Computed values

Task: estimate the r2SCAN+rVV10 result for the etch step (*Si)2(*SiF)SiF + HF(g) → (*Si)2SiF2 + *SiHF (HF breaking the Si-Si dimer bond; doped with As; As in place of a subsurface Si, two bonds from the site) on F-Si(100) surface (2×1, 1 F on each dimer atom) (periodic slab with a lateral area of 1.18 nm²) (remark: not checked against measurements; a state is metallic, and so sensitive to the k-mesh).
Answer: energy of adsorption before reaction (negative = favourable) -0.43 eV

Q: What does rev-vdW-DF2//r2SCAN+rVV10 give for the reaction O-AlMe(OiPr)* + O3 → O-Al(OiPr)(CH2-OOOH)* (oxidant's insertion; following O-H* + AlMe2(OiPr) → O-AlMe(OiPr)* + CH4; the grafted Al is bonded to one O and one OH of the surface) on α-cristobalite SiO2(101) surface with a single-silanol density of 4.9 nm⁻² (1.63 nm² slab cell) (remark: not checked against measurements)?
A: The ΔE_ads before reaction (negative if bound) is -0.36 eV, the reaction energy from separated reactants to product is -1.60 eV and the reaction energy at the most stable site found, from separated reactants to product is -2.11 eV.